Calculated properties

- Si, nearest-neighbor Se_Si–Se_Si pair, charge +1, spin 1/2, about D3d symmetry, nucleus: Si with 4 Si at 2.35 to 2.37 Å, 3.74 Å from the atom with the most spin, mean of 12 alike: hybrid DFT (HSE06) (remark: probably depends on the cell's size; sensitive to the k-mesh) net spin on the atom (in its Voronoi cell) 0.008 electrons, net s spin on the atom (in its PAW sphere) 0.001 electrons, net p spin on the atom (in its PAW sphere) 0.001 electrons
- ordered Hf₀.₅Zr₀.₅O₂ in Pc, monoclinic, nearest-neighbor Sc_Hf–Ta_Hf pair, polar orthorhombic phase, Hf and Zr in alternate (001) planes, charge +1, spin 1/2, about C1 symmetry, nucleus: Sc with 7 O at 2.11 to 2.42 Å, part of the defect, 2.16 Å from the atom with the most spin: hybrid DFT (HSE06) net spin on the atom (in its Voronoi cell) -0.010 electrons, net s spin on the atom (in its PAW sphere) -0.001 electrons, net p spin on the atom (in its PAW sphere) -0.002 electrons, net d spin on the atom (in its PAW sphere) -0.010 electrons
- monoclinic ZrO₂, nearest-neighbor C_O–Si_Zr pair, charge +1, spin 1/2, on the O site with 4 Zr at a mean 2.21 Å, about C1 symmetry, nucleus: Si with 3 O at 1.64 to 1.67 Å and 1 C at 1.86 Å, part of the defect, 1.86 Å from the atom with the most spin: hybrid DFT (HSE06) (remark: this charge is never the stable one) net spin on the atom (in its Voronoi cell) 0.026 electrons, net s spin on the atom (in its PAW sphere) -0.004 electrons, net p spin on the atom (in its PAW sphere) 0.001 electrons, net d spin on the atom (in its PAW sphere) 0.009 electrons
- monoclinic HfO₂ in P2₁/c, monoclinic, Agᵢ defect, charge 0, spin 1/2, about C1 symmetry, nucleus: Hf with 7 O at 2.06 to 2.27 Å and 1 Ag at 2.75 Å, 2.75 Å from the atom with the most spin: r²SCAN on HSE06 geometries (remark: this charge is never the stable one) net spin on the atom (in its Voronoi cell) 0.124 electrons